DFT results

Calculations on a two-dimensional crystal of GaInSSe [R3m] (2 layers) with DFT-LDA (remark: doubtful) yield an electron affinity of 4.2 eV.

Calculations on the In₂PSb(112̄0) surface [R3m] (4.4 Å film) with DFT (PBE) yield an electron affinity of 3.3 eV.

Calculations on the (100) surface of In2SeS [Pmn21] (8.1 Å film) with PBEsol+D3 yield an electron affinity of 4.4 eV.

Calculations on the (11-20) surface of Si2GeSn [R3m] (8.2 Å film, hydrogen-capped) with DFT (PBE) yield an electron affinity of 3.5 eV.

Calculations on a sheet of CaCdBr4 [P2/m] (3 layers) with PBE+D3(BJ) yield an electron affinity of 4.2 eV.

With DFT-LDA, we obtain for the AlGaN₂(110) surface [P4/mmm] (18.6 Å film) an electron affinity of 4.1 eV.

With RPBE, we obtain for the N₃Sc₂Y(110) surface [I4/mmm] (9.3 Å film) an electron affinity of 2.7 eV.

With HSE06@PBE, we obtain for a two-dimensional crystal of AsPS₃ [P2₁/c] (1 layer) an electron affinity of 3.4 eV.

Calculations on the zincblende CdTe(110) surface (9.4 Å film) with revPBE yield an electron affinity of 3.7 eV. Experimentally, CdTe (cubic, F-43m) has an electron affinity of 4.28 eV.

Calculations on a two-dimensional crystal of Ga₆S₂SeTe₃ with HSE06 hybrid DFT (remark: doubtful) yield an electron affinity of 3.8 eV.

Calculations on a two-dimensional crystal of Pt₂S₂SeTe [P3m1] (1 layer) with PBE+D3(BJ) (remark: doubtful) yield an electron affinity of 5.1 eV.

Calculations on a two-dimensional crystal of S₃SeW₂ [C2/m] (1 layer) with PBE0@PBE (remark: doubtful) yield an electron affinity of 2.8 eV.

Calculations on the wurtzite InSb(112̄0) surface (7.0 Å film) with DFT (PBE) yield an electron affinity of 4.2 eV. In experiments on InSb (phase not stated), the electron affinity is 4.59 eV (77 K).

Calculations on the Al₆As₅P(010) surface [Cm] (6.0 Å film) with HSE06@PBE yield an electron affinity of 4.8 eV.

With DFT (PBE), we obtain for the (001) surface of NaSb [P21/c] (5.6 Å film) an electron affinity of 2.5 eV.

With r2SCAN meta-GGA, we obtain for a (110) film of LiZnP (about 14 Å thick, with Ag for the outermost Li) an electron affinity of 3.6 eV.

With DFT (PBEsol), we obtain for the CoF₄Na(010) surface [Cmmm] (10.7 Å film) an electron affinity of 7.0 eV.

Calculations on the (110) surface of Ba2AgSb [Fm-3m] (11.6 Å film) with PBE0@PBE yield an electron affinity of 2.2 eV.

Calculations on the (110) surface of antifluorite Li2S [Fm-3m] (4.0 Å film) with BLYP yield an electron affinity of 1.6 eV.

With HSE06@PBE, we obtain for a sheet of WSSe [R3m] (1 layer) (remark: doubtful) an electron affinity of 2.9 eV.

Calculations on the neutral S vacancy (V_S) in a sheet of Ge₂SSe (32-atom cell) with r2SCAN meta-GGA yield an electron affinity of 3.8 eV.

With vdW-DF, we obtain for the CSi(112̄0) surface [P6̄m2] (7.7 Å film) an electron affinity of 4.3 eV. As measured, CSi (α (hexagonal), P63mc) has an electron affinity of 3.3 eV.

Calculations on the (100) surface of HfZrO4 [P21] (15.3 Å film) with WC yield an electron affinity of 3.7 eV.

Calculations on a two-dimensional crystal of Bi₂Te₃ [R3̄m] (2 layers) with vdW-DF-cx yield an electron affinity of 4.4 eV. Experimentally, Bi2Te3 (R-3m) has an electron affinity of 5.2 eV.